RPBE gives the (0 0 1) surface plane of Hf3ZrO in C2/m an adsorption energy of atomic nitrogen at the GGA-RPBE level of -3.03 eV.
RPBE predicts that Ti3NbIn2 in Cmmm (remark: −2.98 eV on another face) has an adsorption energy of atomic nitrogen at the GGA-RPBE level of -2.60 eV.
RPBE gives the (1 0 0) surface plane of Pr3InO in Pm-3m (slab: large) an adsorption energy of atomic nitrogen at the GGA-RPBE level of -1.90 eV.
RPBE gives the (101) surface of EuRhIn in Pnma an adsorption energy of atomic nitrogen at the GGA-RPBE level of 0.28 eV.
RPBE gives the (10-1) surface of CuNbTe2 in P21/m an adsorption energy of atomic nitrogen at the GGA-RPBE level of 0.77 eV.
RPBE predicts that the (01-12) surface plane of Mg2Ni3P in R-3m has an adsorption energy of atomic nitrogen at the GGA-RPBE level of -0.06 eV, an adsorption energy of atomic oxygen at the GGA-RPBE level of -0.55 eV and a difference in energy of adsorption (N minus O) at the GGA-RPBE level of 0.49 eV.
RPBE predicts that the (0 1 0) surface plane of Ca3Ir in Pnma has an adsorption energy of atomic nitrogen at the GGA-RPBE level of -0.09 eV.
RPBE predicts that the (001) surface of La2O in P4/mmm has an adsorption energy of atomic nitrogen at the GGA-RPBE level of -2.42 eV.